Simulation summary

compound; space group; system; functional; remark; result
(110)-oriented GaZn2AgTe4 surface; I-42m, no. 121; -; r2SCAN; -; surface energy σ 0.30 J/m²
(21-30)-oriented SnZnS2 surface; P6_3mc, no. 186; -; r2SCAN; perhaps lowered by a distortion; surface energy σ 0.31 J/m²
Os2ZrSn; Fm-3m; -; r2SCAN; -; "mass density 14.46 g/cm^3; formation energy ΔE_cp relative to the most competing phases 56 meV per atom; atomization energy per atom 6.58 eV atom⁻¹"
LiAlSe2 (lithium aluminum diselenide); P-4m2, no. 115; temperature: 300; r2SCAN+rVV10; -; c-axis phonon thermal conductivity κ_ph at T = 300 K (Boltzmann transport equation, r²SCAN meta-GGA) 9.33 W m⁻¹ K⁻¹
NiCo2Fe; P4/mmm, no. 123; -; PBEsol; -; "electron-phonon resistivity at 300 K along the direction of highest conductivity 2.14 micro-ohm cm; mean spin polarisation of the phonon-limited current 89 %; magnitude of the average transport spin polarization (electron–phonon scattering only) 89 %; max. current spin polarization P_max over all directions (e–ph scattering only) 89 %"
MoWTe4; P-6m2, no. 187; carriers: holes; PBEsol, with the gap widened to HSE06's; -; "ε_∞ (scissor-corrected to the HSE06 gap) 15.4; static dielectric constant with the band gap corrected to the HSE06 value 16.4"
Ca4LaBiTa2O12; P21; -; r2SCAN; -; formation energy -3.13 eV atom⁻¹
AlNi3LiO8; R-3m, no. 166; -; r2SCAN+U; -; atomic volume 9.4 Å³ per atom